DFT results

1. C6H6N2O2Te (space group P-1), -2% biaxial strain in the (001) plane: rVV10 average electron effective mass 2.41 m_e
2. Be2AlGaSi2N6 (space group P1): r2SCAN meta-GGA average electron effective mass 0.38 m_e
3. C20H10N2 (space group P-1), at 6 gigapascals: TASK average electron effective mass 1.90 m_e
4. benzene I (C6H6), (010)-plane biaxial strain: +2.25%, cell clamped out of plane: r2SCAN+D3(BJ) average electron effective mass 1.85 m_e
5. Hg2Cd2S3Se (space group Pmm2): TASK average electron effective mass 0.13 m_e
6. cesium zinc silicide Cs2ZnSi (space group Cmcm): BEEF-vdW average electron effective mass 0.61 m_e
7. C8H10N2 (space group P2_1/c), at 4 gigapascals: rVV10 average electron effective mass 1.44 m_e
8. SrTiV2O8 (space group P-3m1), +2.4% biaxial strain in the (11-20) plane: DFT (PBEsol) average electron effective mass 1.03 m_e
9. C4H10N2O4 (space group P212121), -1% biaxial strain in the (001) plane: r2SCAN+D3(BJ)-ATM average electron effective mass 3.21 m_e
10. cesium gold hydride Cs4AuH3 (space group Fmmm), Fmm2 ordering: r2SCAN meta-GGA average electron effective mass 0.40 m_e
11. C2N2O6S2 (space group C2/c), at 4.5 gigapascals: rVV10 (remark: doubtful: the cell isn't fully relaxed) average electron effective mass 2.43 m_e
12. CuPS3 (space group P4_2/mnm), at 1 gigapascals: HSE06 hybrid DFT average electron effective mass 1.26 m_e
13. NaScAg2Cl6 (space group R3): r2SCAN meta-GGA (remark: doubtful) average electron effective mass 3.00 m_e
14. barium cadmium hydride Ba2CdH6 (space group I4/mmm): DFT-LDA average electron effective mass 0.43 m_e
15. CsRbNiC2 (space group P-6m2): HSE06 hybrid DFT average electron effective mass 0.41 m_e
16. M'-type yttrium tantalate, [010], [001] shear strain component = +2.4%: r2SCAN meta-GGA average electron effective mass 1.72 m_e
17. LaOsSbO6 (space group P312): optPBE-vdW average electron effective mass 1.27 m_e
18. Zn2Ga3AlO8 (space group R-3m), +3.6% shear strain between [1-100] and [0001]: r2SCAN meta-GGA average electron effective mass 0.28 m_e
19. magnesium cadmium telluride MgCd6Te7 (space group R3m): vdW-DF2 average electron effective mass 0.06 m_e
20. sodium silver aluminum chloride NaAg2AlCl6 (space group Fm-3m): DFT (PBEsol) average electron effective mass 0.35 m_e
21. C4H21NO6 (space group P21/m): optB88-vdW average electron effective mass 0.88 m_e
22. Pb2Zn2S3Te (space group Amm2): r2SCAN meta-GGA average electron effective mass 0.44 m_e
23. Cs2SnClBr5 (space group I4mm): DFT (PBEsol) average electron effective mass 0.37 m_e
24. C8H7NO2 (space group P2_1): r2SCAN+D3(BJ) (remark: doubtful) average electron effective mass 4.12 m_e